SrMg3SiN4 (space group I4_1/a, no. 88), cobalt replacing magnesium, site 16f at 0.02 0.41 0.56, in the growth that favours it most
functional: r²SCAN with HSE06 band edges
formation energy with the Fermi level at midgap: 1.33 eV

Sc6As2S (space group C2/m, no. 12)
functional: r2SCAN meta-GGA
heat of formation: -1.2 eV per atom

TaNb5C4(001) surface (space group C2/m, no. 12), terminated by a half-occupied layer of Nb, with Nb and C beneath
functional: r2SCAN meta-GGA
out-of-plane displacement of outer niobium atoms (positive away from the slab centre): -0.22 Å

CaAgSbTe3 (space group P2_1/m, no. 11), nitrogen replacing tellurium, site 2e at 0.58 0.25 0.34, in the growth that favours it most
functional: r²SCAN+rVV10 with HSE06 band edges
formation energy with the Fermi level at midgap: 2.55 eV

1T-tin(IV) selenide (space group P-3m1, no. 164), aluminum replacing tin
functional: HSE06 hybrid DFT
(−1/+1) charge transition level above the VBM: 0.49 eV
(−1/+1) charge transition level below the CBM: 0.81 eV

4H-SiC (space group P63mc), B on Si's site next to C on Si's site
functional: r2SCAN meta-GGA
complex binding energy ((B_{Si}-C_{Si})^{-1} from B_{Si}^{-1} + C_{Si}^{0}, positive = bound): -0.04 eV

marcasite-type ruthenium ditelluride, hydrogen interstitial defect, in the growth that favours it most
functional: r²SCAN with HSE06 band edges
formation energy (charge +1, Fermi level at VBM): 1.16 eV
formation energy (charge -1, Fermi level at VBM): 2.91 eV

double perovskite strontium yttrium niobate(10-1) surface, O-terminated, with O and O beneath
functional: r2SCAN meta-GGA
out-of-plane displacement of outer oxygen atoms (positive away from the slab centre): -0.36 Å